First-principles data

crystal, system, functional, remark, result
Si dangling bond (backed by two Si and one O) with added Br near the interface of HfO2/SiO2 on Si(001), "0.6 Å below the upper SiO2/Si(001) interface (interface 1), in the Si", r2SCAN, "one site in one model; the site was built around H, so may be tight; a lower structure may be missing; not checked against measurements", "binding energy Eb referenced to an isolated Br atom, positive for a bound state, with the defect charge unchanged at 0 3.17 eV; binding energy relative to an isolated Br atom with the Fermi level at the Si valence band maximum (positive = bound) 3.06 eV; E_bind (isolated Br atom reference, EF = EV + Eg/2 of Si, > 0 if bound) 3.17 eV; Br binding energy with respect to the isolated atom, Fermi energy at the conduction-band edge of Si (positive if binding is favourable) 3.17 eV"
"a Si dangling bond (backed by one Ge, one O and one Si) with added Br near the interface of HfO2/SiO2 on Si0.75Ge0.25(001) strained to Si", "0.6 Å into the Si0.75Ge0.25 from interface 1, the upper (001) face of Si0.75Ge0.25 against SiO2", HISS, "one site in one model; the site was built around H, so may be tight; a lower structure may be missing; not checked against measurements", "binding energy Eb referenced to an isolated Br atom, positive for a bound state, with the defect charge unchanged at 0 3.02 eV; binding energy of Br in the p-type limit (EF at the Si0.75Ge0.25 VBM, free-atom reference, positive if bound) 2.67 eV; binding energy with respect to free atomic bromine for a mid-gap Fermi level in Si0.75Ge0.25 (positive means favourable) 3.02 eV; Eb vs. free Br atom (EF = Ec of Si0.75Ge0.25, > 0 if bound) 3.02 eV"